Q: What does PBEsol give for Pb4CdSe5 (I4/mmm, no. 139)?
A: The calculated band-gap energy is 0.15 eV.

Q: What does PBE+D3(BJ) give for BiSb3Se3Te3 (R3m, no. 160)?
A: The calculated band-gap energy is 0.24 eV.

Task: estimate the GW (G₀W₀@PBE) result for In2PAs (P-4m2, no. 115).
Answer: calculated band-gap energy 0.74 eV

Task: estimate the revPBE result for Pb3SnTi2O9 (Cmmm, no. 65).
Answer: calculated band-gap energy 2.38 eV

Task: estimate the r2SCAN result for ZnTe (zinc telluride).
Answer: calculated band-gap energy 1.80 eV
As measured, it has a band gap of 2.25 eV (cubic, 300 K).

Task: estimate the GW (G₀W₀@PBE) result for wurtzite aluminum antimonide (P63mc, no. 186) (+1% isotropic strain within the (11-20) plane).
Answer: calculated band-gap energy 1.55 eV
Measurements on unstrained AlSb (zincblende, F-43m) find a band gap of 1.6 eV (0 K).

Task: estimate the TPSS result for Li5PS4Cl2 (Amm2) (+0.75% uniaxial strain along [010]).
Answer: calculated band-gap energy 3.01 eV

Task: estimate the HSE06@PBE result for Ca3PSb (Pmm2) (-1.5% biaxial strain in the (010) plane).
Answer: calculated band-gap energy 0.84 eV